Calculated properties

When the reaction H2Se(g) → SeH* + H* (dissociative adsorption) at the two atoms of one dimer (bare Ge and bare Ge) on adsorbate-free Ge(001)-(2×1) (2.56 nm² surface cell) is calculated with r2SCAN+rVV10, the product-state bond length of the newly formed Se–Ge bond is 2.38 Å and the product-state bond length of the newly formed H–Ge bond is 1.54 Å.